Calculated properties

Al$_4$Ga (#87) | HSE06 | calculated band gap E$_g$: 0.00 eV